Calculated properties

1. rhombohedral Na₆NpO₆ (#148): r²SCAN abs(m_spin) on Np (SOC) 0.97 μB, net spin moment with SOC 0.95 μB per formula unit
2. hexagonal Cs₅PtAs₂ (#194): r2SCAN+rVV10 abs(m_spin) on Pt (SOC) 0.27 μB, net spin moment with SOC 0.93 μB per formula unit
3. triclinic KCu₂OsBr₈ (#2): r2SCAN+rVV10 abs(m_spin) on Cu (SOC) 0.27 μB, abs(m_spin) on Os (SOC) 1.14 μB
4. triclinic CeAuI₆ (#2): r2SCAN+rVV10 abs(m_spin) on Ce (SOC) 0.44 μB
5. AlV2Te4 (Fd-3m): r2SCAN+rVV10 abs(m_spin) on V (SOC) 2.41 μB, net spin moment with SOC 5.08 μB per formula unit
6. hexagonal Zr₆FeSb₂ (#189): r²SCAN abs(m_spin) on Fe (SOC) 2.03 μB
7. trigonal PbCoRuO₆ (#149): r2SCAN+U abs(m_spin) on Ru (SOC) 1.46 μB, net spin moment with SOC 2.94 μB per formula unit
8. rhombohedral Mg₂CoNpO₆ (#146): r2SCAN+U abs(m_spin) on Co (SOC) 2.58 μB, abs(m_spin) on Np (SOC) 1.07 μB, net spin moment with SOC 3.94 μB per formula unit
9. monoclinic Na₂PaUO₆ (#14): r²SCAN abs(m_spin) on U (SOC) 0.84 μB, net spin moment with SOC 0.94 μB per formula unit
10. monoclinic Li₄MnTaO₆ (#5): r2SCAN+U abs(m_spin) on Mn (SOC) 3.31 μB, net spin moment with SOC 4.00 μB per formula unit
11. rhombohedral Mg₂MnWO₆ (#146): r2SCAN+U abs(m_spin) on Mn (SOC) 4.09 μB
12. Ni4Pd3Pt (I4/mmm): r²SCAN abs(m_spin) on Ni (SOC) 0.97 μB, abs(m_spin) on Pd (SOC) 0.35 μB, abs(m_spin) on Pt (SOC) 0.41 μB, net spin moment with SOC 4.98 μB per formula unit